Simulation summary

- BaPt2As2 (P4/nmm): r2SCAN formation enthalpy -0.84 eV/atom
- La₂TeF₄ (R3̄m): r2SCAN, with faces that a learned potential relaxed and DFT didn't energy of formation of a 5 nm nanocrystal based on surface slabs optimised with an ML potential instead of DFT -3.794 eV/atom
- Sn₄PdRh₂Mg₂(0001) (P3m1): RPBE adsorption energy of atomic hydrogen at the GGA-RPBE level -0.09 eV, ΔE_ads(CO) at the RPBE level -1.08 eV, RPBE adsorption energy difference ΔE_H − ΔE_CO 0.99 eV
- NP-SnPtLa: r2SCAN+rVV10 mass per unit volume 10.51 g/cm^3, signed distance to the hull of all other phases (positive above) 16 meV per atom, cohesive energy (E_coh) 5.76 eV/atom, Fermi-level density of states 0.67 per eV per atom